DFT results

r2SCAN+SOC gives n-type carriers in C8H8CaO8 in #2 a Seebeck coefficient α for a doping density of 1e+18/cm³ at 600 K of -672 μV/K, a Seebeck coefficient α for a doping density of 1e+19/cm³ at 600 K of -474 μV/K, a Seebeck coefficient α for a doping density of 1e+20/cm³ at 600 K of -280 μV/K and a Seebeck coefficient α for a doping density of 1e+21/cm³ at 600 K of -110 μV/K.

r2SCAN+SOC gives valence-band holes in SiO2 in #9 a Seebeck coefficient α for a doping density of 1e+18/cm³ at 600 K of 802 μV/K, a Seebeck coefficient α for a doping density of 1e+19/cm³ at 600 K of 603 μV/K, a Seebeck coefficient α for a doping density of 1e+20/cm³ at 600 K of 405 μV/K and a Seebeck coefficient α for a doping density of 1e+21/cm³ at 600 K of 207 μV/K.

r2SCAN+SOC predicts that n-type carriers in Ag3YTe3 in #148 (remark: The undoped crystal's own electrons and holes change the coefficient by 10 μV/K or more up to 10¹⁸ per cm³ at 900 K, and the second set's often at heavier doping and lower temperature too. Those values hang on the gap, and on giving electrons and holes the same relaxation time. r2SCAN usually makes a gap too narrow. HSE06 gives these bands a gap of 1.48 eV) has a Seebeck coefficient α for a doping density of 1e+18/cm³ at 600 K of -663 μV/K, a Seebeck coefficient α for a doping density of 1e+19/cm³ at 600 K of -466 μV/K, a Seebeck coefficient α for a doping density of 1e+20/cm³ at 600 K of -282 μV/K and a Seebeck coefficient α for a doping density of 1e+21/cm³ at 600 K of -120 μV/K.

r2SCAN+SOC predicts that holes in Sr3Ga2N4 in C2/c has a Seebeck coefficient α for a doping density of 1e+18/cm³ at 600 K of 647 μV/K, a Seebeck coefficient α for a doping density of 1e+19/cm³ at 600 K of 449 μV/K, a Seebeck coefficient α for a doping density of 1e+20/cm³ at 600 K of 258 μV/K and a Seebeck coefficient α for a doping density of 1e+21/cm³ at 600 K of 107 μV/K.